{"formula": "amorphous SiO2 of ordinary density, built by bond switching", "case": "one CO molecule, at one cell's bottleneck, in a ring of 8 Si and 8 O atoms, centred 2.01 Å from the nearest atom of the undisturbed glass, closest contact C to O 2.48 Å", "xc": "transition-state theory on r2SCAN+rVV10", "remark": "not checked against measurements; the glass is a bond-switching model; uncertain by an order of magnitude or more; a real film may be far more permeable", "cell-specific log10 permeability (mol/(m s Pa), dilute gas, T = 25 °C)": -31.5, "cell-specific log10 permeability (mol/(m s Pa), dilute gas, T = 200 °C)": -25.5, "cell-specific log10 permeability (mol/(m s Pa), dilute gas, T = 400 °C)": -22.4, "cell-specific log10 permeability (mol/(m s Pa), dilute gas, T = 900 °C)": -19.2}
{"formula": "polar o-HfO2 with 3.12% of the cations replaced by Ca and 1.56% of the O sites left vacant as compensation", "case": "coherently strained (111) film, -3% biaxial, disorder represented by one Hf31CaO63 quasirandom cell, single ferroelectric domain, 1-axis long, 3-axis parallel to the fluorite-referenced polarization", "xc": "r2SCAN+rVV10", "e33 (clamped-ion) [C m⁻²]": 0.58, "internal-relaxation part of the piezoelectric stress coefficient e33 [C m⁻²]": -2.65, "C33 at fixed internal atomic coordinates [GPa]": 480}
{"formula": "bond scission of adsorbed CH3C(O)O that gives CH2C(O)O* and H* on iridium (211)", "xc": "harmonic transition-state theory on r2SCAN+rVV10//rev-vdW-DF2", "remark": "the same calculation in rev-vdW-DF2 missed its lab check on barriers", "log10 of the forward rate constant in s⁻¹ at 200 °C": -0.8, "log10 of the forward rate constant in s⁻¹ at 300 °C": 1.4, "log10 of the forward rate constant in s⁻¹ at 400 °C": 3.0, "log10 k_b (s⁻¹ per site, unit coverages) at 300 °C": 3.2}
{"formula": "non-crystalline Ga-Zn oxide of metal composition Ga:Zn = 2:1", "case": "O atom (bonded to 2 Ga and 1 Zn; 3.24 Å from the defect) at an O vacancy holding one H (charge -1; as H on metal; the missing O was bonded to 3 Ga; nearest metals Ga at 1.4 Å, Ga at 1.6 Å, Ga at 2.2 Å, Ga at 3.4 Å and Zn at 3.4 Å)", "xc": "r2SCAN meta-GGA", "remark": "not checked against measurements; a learned potential made the glass; metals trap two of the electrons, and in HSE06 such forms are almost never as stable as charge +1; without the cell's charged background, about 0.2 eV higher per unit of positive charge; with the core hole its sign may differ", "O 1s BE shift (initial state only) vs. mean O BE of the defect-free film [eV]": -0.23, "initial-state O 1s core-level binding energy shift relative to the same atom in the defect-free structure [eV]": -0.23}
{"formula": "interstitial H atom near the interface of a HfO2 layer on Si(001)", "case": "7.9 Å into the Si from interface 2, the lower (001) face of Si against HfO2, bonded to 2 Si at charge +1, bonded to 1 Si at charge -1", "xc": "HSE06 hybrid DFT", "remark": "one site in one model; its depth differs with its charge; this method missed its lab check", "U_eff (q = 0) [eV]": -0.19}
{"formula": "amorphous In-Ga-Zn-O (In:Ga:Zn = 1:3:6)", "case": "O atom (bonded to 4 Zn; 3.03 Å from the defect) at an O vacancy holding two H (charge +2; as one H on metal and a hydroxyl; the missing O was bonded to 1 In, 1 Ga and 2 Zn; nearest metals Ga at 1.9 Å, Zn at 2.0 Å, Zn at 2.2 Å, In at 3.1 Å and Ga at 3.5 Å)", "xc": "HSE06 on r2SCAN geometries", "remark": "such values missed their lab check; a learned potential made the glass", "¹⁷O quadrupolar coupling constant C_Q [MHz]": -0.92}
{"formula": "dissociative electron attachment to gas-phase TaOCl3 yielding Cl⁻ and TaOCl2", "xc": "B2GP-PLYP-D3(BJ)//ωB97X-D3(BJ)", "remark": "not checked against measurements", "thermochemical onset at 0 K [eV]": 1.42}
{"formula": "organosilicate glass (SiCOH) with two methyl groups to three Si (modelled as Si27C18O45H54)", "case": "reaction Si-O + H2S → Si-SH + H-O of one molecule with one Si-O bond, at one 1.63 Å bond picked for a low transition state, with the attacked Si bonded to 4 O, and the leaving O to 2 Si at an angle of 126° to the bond", "xc": "transition-state theory on r2SCAN+rVV10", "remark": "not checked against measurements; the glass is a bond-switching model; may be several orders of magnitude too high; no tunnelling or back reaction", "log10 of the rate constant in s⁻¹ from the pre-reaction complex at 25 °C": -17.1, "log10 of the reaction rate per bond in s⁻¹ at 25 °C, in equilibrium with the gas at 1 bar": -18.9}
{"formula": "Si", "case": "Ni_Si, charge -2, spin 1, about C3v symmetry, nucleus: Si with 4 Si at 2.36 Å, 5.9 Å from the atom with the most spin, mean of 6 alike", "xc": "r2SCAN on HSE06 geometries", "remark": "the isotropic part lacks core polarization", "Si-29 contact hyperfine constant [MHz]": -15.2, "²⁹Si anisotropic hyperfine parameter b (with A∥ = a + 2b) [MHz]": -1.67}
{"formula": "wurtzite-phase ZnO with an uncompensated oxygen vacancy concentration of 2.08% of O sites", "case": "Zn48O47 supercell, cell shape and volume relaxed to zero stress", "xc": "DFT (PBEsol)", "remark": "not checked against measurements", "static dielectric constant in the c-plane, strain-clamped": 10.05, "ε_∥(0) for E ∥ c at fixed strain": 10.90}
{"formula": "amorphous In-Ga-Zn oxide (In:Ga:Zn = 1:1:4)", "case": "H atom (of a hydroxyl; nearest O at 0.971 and 2.39 Å; its O has Zn at 2.06 Å (which has 5 O), In at 2.12 Å (6 O)) at interstitial H (charge -1; as a hydroxyl; nearest metals In at 2.4 Å, Zn at 2.5 Å, In at 2.6 Å, Zn at 2.6 Å and Ga at 3.5 Å)", "xc": "LAK on r2SCAN geometries", "remark": "such values missed their lab check, which had only other elements; a learned potential made the glass; it may ionize in a larger cell; metals trap two of the electrons, and in HSE06 such forms are almost never as stable as charge +1", "C_Q (e²qQ/h) of ²H [MHz]": 0.282, "electric-field-gradient (EFG) asymmetry η": 0.03}
{"formula": "amorphous InGaZnO4 bearing 6.9 OH groups per square nanometer", "case": "surface In atom (bonded to 4 O, and to F of the adsorbate; 1.4 Å below the adsorbate-free surface's top heavy atom) beside intact adsorbed SiF4, at a coverage of 0.86/nm²", "xc": "r2SCAN+rVV10", "remark": "one small patch, and a learned potential made the glass; the surface is metastable, as it has a lower form; a bond of the surface opens", "distance from In to its nearest bonded O neighbour [angstrom]": 2.01, "maximum bond distance r_max(In–O) [angstrom]": 2.20, "indium–fluorine bond distance to the adsorbate [angstrom]": 2.22}
{"formula": "oxygen vacancy in amorphous indium–gallium–zinc oxide (In:Ga:Zn atomic ratio 5:1:3)", "case": "mean of the values at the individual sites", "xc": "DD-PBE0", "remark": "a learned potential made the glass; not checked against measurements", "E_a,min (single vacancy hop, q = +2) [eV]": 0.66}
{"formula": "V_N near the Si3N4/Si(001) interface", "case": "z = 0.2 Å into a-Si3N4 (z = 0 at interface 2), bonding neighbors: 3 Si", "xc": "HSE06 hybrid DFT", "remark": "one site in one model; a metastable level; this method missed its lab check", "vertical CTL (+3 → +2) referenced to the Si VBM [eV]": 0.34, "Franck-Condon shift in the final state of the +3 → +2 charge transition [eV]": 0.27, "vertical CTL (+2 → +3) referenced to the Si VBM [eV]": -0.25, "Franck-Condon shift in the final state of the +2 → +3 charge transition [eV]": 0.32, "mass-weighted distortion ΔQ (+3/+2) [amu^½ Å]": 2.1}
{"formula": "RhCl(CO)2···SiCl3 pre-reaction complex for gas-phase abstraction leading to Rh(CO)2 + SiCl4", "case": "calculated as a doublet", "xc": "PBE0-D3(BJ)//ωB97X-D3(BJ)", "remark": "not checked against measurements", "ΔH_298 with respect to the isolated reactants [kJ mol⁻¹]": -170.6}
{"formula": "C2H6(ads) → 2 CH3(ads) on Cu(111)", "xc": "rev-vdW-DF2", "remark": "this method missed its lab check", "reaction barrier measured from the adsorbed reactant [eV]": 2.84, "energy of the activated complex relative to the reactant in the gas phase [eV]": 2.64}
{"formula": "L11 PtCu", "xc": "DFT (PBEsol)", "remark": "not checked against measurements", "total EPC strength λ": 0.149, "a-axis transport EPC constant": 0.162, "transport electron-phonon coupling constant λ_tr along c": 0.103, "logarithmically averaged phonon energy ħω_log [meV]": 15.7}
{"formula": "wurtzite GaN", "sg": "P63mc", "case": "Mn on Ga's site next to a vacancy of Ga, net spin 2 μB at charge -1 and 3 μB at charge -2", "xc": "r2SCAN meta-GGA", "remark": "the spin is unsure; may be a broken-symmetry spin state; such barriers missed their lab check, and real ones can be far lower", "classical activation energy for electron capture at charge -1, from the CC diagram [eV]": 0.01, "activation barrier for capture of an electron at charge -1, Marcus model [eV]": 0.03}
{"formula": "polar orthorhombic (Pca21) HfO2 with Mg on 3.12% of the cation sites and compensating vacancies on 1.56% of the O sites", "case": "clamped to the polar phase's (111) plane at +3% biaxial strain, in its own lowest orientation, one quasi-random Hf31MgO63 cell", "xc": "r2SCAN+rVV10", "volume per cation [Å3]": 34.23, "σ_in-plane, mean (+ tensile, − compressive) [GPa]": 9.2}
{"formula": "freestanding (110)-oriented tetragonal Hf0.5Zr0.5O2 (P42/nmc) thin film with a thickness of 6 cation layers", "case": "indices defined for lattice constants 3.6, 3.6, 5.2 Å, hafnium and zirconium occupying alternate planes, double-sided adsorption with 2 HCl per side in a 26 Å² cell", "xc": "r2SCAN+rVV10", "remark": "not checked against measurements; it may have no barrier to the lower form; only metastable", "surface energy γ (mean of both faces, relative to the crystal and free HCl at 0 K) [J m-2]": -0.01, "formation energy relative to monoclinic P21/c bulk and gas-phase HCl at 0 K [meV per cation]": 92.4, "binding energy per adsorbed HCl relative to the pristine film (negative for favorable binding) [eV]": -1.802, "E − E_min (E_min: lowest energy found for this film) [meV per cation]": 88}
{"formula": "step in which adsorbed MoOCl4 and adsorbed Zn react to give adsorbed MoOCl3 and adsorbed ZnCl on Mo(110)", "xc": "rev-vdW-DF2", "remark": "this method missed its lab check; only an estimate, as no saddle converged", "activation barrier with respect to the separately adsorbed reactants [eV]": 0.11}
{"formula": "•Ge≡Ge3 defect near the Al2O3/Ge(001) interface", "case": "interface 2 (lower Ge(001) face in contact with Al2O3), 0.5 Å into the Ge", "xc": "HSE06 hybrid DFT", "remark": "one site in one model; one charge is only metastable; this method failed its lab check on Si and SiC", "thermodynamic transition level ε(+1/0) relative to the Ge valence band maximum [eV]": -0.33}
{"formula": "amorphous In-Ga-Zn-O (In:Ga:Zn = 5:1:6)", "case": "Zn atom (bonded to 4 O; to 5 O without the defect; 3.75 Å from the defect) at interstitial H (charge -1; as a hydroxyl; nearest metals Zn at 2.4 Å, In at 2.6 Å, In at 2.8 Å, In at 2.9 Å and In at 3.1 Å)", "xc": "LAK on r2SCAN geometries", "remark": "such values missed their lab check; a learned potential made the glass; metals trap two of the electrons, and in HSE06 such forms are almost never as stable as charge +1; includes a lasting rearrangement of the glass", "nuclear quadrupole coupling constant C_Q of ⁶⁷Zn [MHz]": 23.1}
{"formula": "amorphous Ga2O3 network", "case": "reaction Ga-O + H2O → Ga-OH + H-O of one molecule with one Ga-O bond, scissile bond of 1.79 Å chosen to give a low-energy product, attacked Ga center 4-fold coordinated by O, departing O 2-fold by Ga with a bond angle of 103°", "xc": "transition-state theory on r2SCAN+rVV10", "remark": "not checked against measurements; a learned potential made the glass; other bonds change too; may be several orders of magnitude too high; the search is unsure in glasses with a metal; includes the molecule's move from another atom, where it may react more easily; the attacked bond doesn't fully break; no tunnelling or back reaction", "log10 of the rate constant in s⁻¹ from the pre-reaction complex at 25 °C": 4.4}
{"formula": "interstitial F in amorphous Ga-Zn-O with an Ga/Zn atomic ratio of 1/5", "case": "site where it relaxes to a fluoride ion in charge state -1, F coordinated to two Zn atoms at 1.98 and 2.08 Å, E_F at the CBM, relative to ½F2", "xc": "DD-PBE0", "remark": "a learned potential made the glass; not checked against measurements; one site in one model", "E_f (q = -1) [eV]": -3.62}
{"formula": "amorphous In-Zn oxide (In:Zn = 2:1)", "case": "O atom (bonded to 3 In; 3.06 Å from the defect) at interstitial H (charge -1; as a hydroxyl; nearest metals In at 2.5 Å, In at 2.8 Å, In at 2.8 Å, In at 3.1 Å and In at 3.4 Å)", "xc": "HSE06 on r2SCAN geometries", "remark": "such values missed their lab check; a learned potential made the glass; metals trap two of the electrons, and in HSE06 such forms are almost never as stable as charge +1; includes a lasting rearrangement of the glass", "¹⁷O quadrupolar coupling constant C_Q [MHz]": 3.53}
{"formula": "gaseous RuH(PF3)2⁺", "case": "singlet, cation of: hydridobis(trifluorophosphine)ruthenium", "xc": "ωB97X-D3(BJ)", "ZPVE [eV]": 0.862}
{"formula": "the gas-phase ligand exchange RhCl(CO)2 + AlH(CH3)2 → RhH(CO)2 + Al(CH3)2Cl", "xc": "transition-state theory with Eckart tunneling on CCSD(T)//ωB97X-D3(BJ)", "remark": "not checked against measurements; in ωB97M-V at 300 °C it's limited by collisions, so only an upper bound; overstated, as the saddle lies below the reactants; the pair may be trapped as a complex; its basis overbinds saddles with such heavy atoms, so the barrier is probably too low", "log10 k at 100 °C (high-pressure limit, k in cm³ molecule⁻¹ s⁻¹)": -9.5, "log10 k at 200 °C (high-pressure limit, k in cm³ molecule⁻¹ s⁻¹)": -9.4, "log10 k at 300 °C (high-pressure limit, k in cm³ molecule⁻¹ s⁻¹)": -9.4, "log10 k at 400 °C (high-pressure limit, k in cm³ molecule⁻¹ s⁻¹)": -9.4}
{"formula": "Ru (0001), bare", "case": "reaction Ru(EtCp)2 → C14H17Ru* + H* (by C-H scission; Ru(EtCp)2 = bis(ethylcyclopentadienyl)ruthenium) at a full inhibitor layer of 1,2-ethanedithiol (bound by ethanedithiol → C2H5S2* + ½ H2; 3.2 per nm²), 1.57 nm² supercell", "xc": "r2SCAN+rVV10", "remark": "not checked against measurements; other bonds change too; the inhibitors move aside, over an unknown barrier", "adsorbed-product state energy with respect to the isolated reactants [eV]": 0.15}
{"formula": "an isolated pair of neutral O and W atoms", "case": "lowest electronic state found, relative to the separate atoms", "xc": "scalar-relativistic LDA", "remark": "not checked against measurements; lacks spin-orbit coupling, which matters here", "pair interaction energy at an interatomic distance of 1.4 Å [eV]": -6.083, "pair interaction energy at an interatomic distance of 1.5 Å [eV]": -8.301}
{"formula": "amorphous Al2O3 surface bearing 7.2 OH groups per nm²", "case": "MoCl5 adsorbed on a full inhibitor layer of hexafluoroacetylacetone (enol) (bound by Hhfac + OH* → C5HO2F6* + H2O; 2.7 per nm²), less one molecule per cell,, 1.11 nm² supercell", "xc": "r2SCAN+rVV10", "remark": "not checked against measurements; one patch of a glass that a learned potential made; the slab has a lower form", "energy change on adsorption of the intact molecule (negative if bound) [eV]": -1.02}
{"formula": "Ge1 Si1", "sg": "F-43m", "case": "Ge primary knock-on atom (PKA), E_PKA = 13.1 eV, single run, coordination 4 Si, 144-atom box, 0 K, recoil angle ≈3° to [111] and 68° to a PKA-to-neighbor bond vector, impact parameter b = 2.1 Å for Si 4.1 Å ahead", "xc": "r2SCAN molecular dynamics", "PE at 6.85 fs, referenced to the perfect lattice [eV]": 0.69, "PE at 8.8 fs, referenced to the perfect lattice [eV]": 1.00, "PE at 12.8 fs, referenced to the perfect lattice [eV]": 1.64, "PE at 19.03 fs, referenced to the perfect lattice [eV]": 2.53, "PE at 27.81 fs, referenced to the perfect lattice [eV]": 3.83, "PE at 39.89 fs, referenced to the perfect lattice [eV]": 5.96}